Density: theory against experiment

elpasolite K2NaRhF6
- calculated, PBE: 3.43 g/cm³
- expt.: 3.57 g/cm³ (elpasolite, powder)

Cu2O(SO4) (C2/m)
- calculated, r²SCAN+rVV10: 4.25 g/cm³
- calculated, r²SCAN+U: 4.16 g/cm³
- calculated, r2SCAN: 4.17 g/cm³
- calculated, PBE: 3.905 g/cm³
- calculated, r²SCAN+D4: 4.23 g/cm³
- expt.: 4.16 g/cm³ (dolerophanite, single crystal, calculated from X-ray cell)
- expt.: 4.171 g/cm³ (dolerophanite, 298 K, X-ray density, X-ray diffraction)

monoclinic Li2ZrO3
- calculated, HSE06: 4.2 g/cm³
- calculated, PBE: 4.084 g/cm³
- calculated, r²SCAN0: 4.25 g/cm³
- calculated, r²SCAN+D4: 4.22 g/cm³
- calculated, PBEsol: 4.239 g/cm³
- calculated, PBE0: 4.2 g/cm³
- calculated, r²SCAN+rVV10: 4.24 g/cm³
- calculated, r2SCAN: 4.19 g/cm³
- expt.: 4150 kg/m³, or 4.15 g/cm³ (298 K, theoretical density)

α-Tb2S3
- calculated, HSE06: 6.35 g/cm³
- calculated, r2SCAN: 6.31 g/cm³
- calculated, HSE06+D3: 6.63 g/cm³
- expt.: 6.28 g/cm³ (orthorhombic)
- expt.: 6.35 g/cm³ (orthorhombic)

BaY2CuO5 (Pnma)
- calculated, r2SCAN: 6.19 g/cm³
- calculated, r²SCAN+U: 6.18 g/cm³
- expt.: 6.197 g/cm³ (orthorhombic)
- expt.: 6.22 g/cm³ (single crystal, X-ray density, single-crystal X-ray diffraction)

HfS3 (P21/m)
- calculated, r²SCAN+D3(BJ): 5.636 g/cm³
- calculated, r2SCAN: 5.38 g/cm³
- calculated, PBE+D3(BJ): 5.746 g/cm³
- calculated, r²SCAN+rVV10: 5.58 g/cm³
- calculated, r²SCAN+D4: 5.52 g/cm³
- calculated, rev-vdW-DF2: 5.6 g/cm³
- calculated, r²SCAN+D3: 5.59 g/cm³
- calculated, HSE06+D3: 5.545 g/cm³
- expt.: 5.7 g/cm³

NaBeSb (P63/mmc)
- calculated, r2SCAN: 3.68 g/cm³
- calculated, r²SCANh: 3.69 g/cm³
- calculated, PBEsol: 3.752 g/cm³
- calculated, r²SCAN+rVV10: 3.74 g/cm³
- calculated, PBE: 3.63 g/cm³
- calculated, HSEsol: 3.76 g/cm³
- calculated, HSE06: 3.69 g/cm³
- expt.: 3.71 g/cm³ (Ni2In type, directly measured density)

TlSe (I4/mcm)
- calculated, HSE06+D3: 8.74 g/cm³
- calculated, LDA: 8.934 g/cm³
- expt.: 8.15 g/cm³ (tetragonal)
- expt.: 8.2 g/cm³ (tetragonal)

YN (Fm-3m)
- calculated, LDA: 6.144 g/cm³
- expt.: 5.887 g/cm³ (X-ray)
- expt.: 5.89 g/cm³ (X-ray density)

tetragonal Nb5Ge3
- calculated, MS2: 8.64 g/cm³
- calculated, PBEsol: 8.68 g/cm³
- calculated, r²SCAN+rVV10: 8.49 g/cm³
- calculated, PBE: 8.37 g/cm³
- calculated, r2SCAN: 8.5 g/cm³
- expt.: 8.55 g/cm³ (W5Si3 type, X-ray density)

NaCa2Si3O8(OH) (P-1)
- calculated, r2SCAN: 2.88 g/cm³
- expt.: 2.8 g/cm³ (pectolite, specific gravity of mineral)
- expt.: 2.86 g/cm³ (pectolite, specific gravity)

anhydrous phase B (Mg14Si5O24)
- calculated, HSE06: 3.43 g/cm³
- expt.: 3.435 g/cm³ (anhydrous B, from X-ray cell)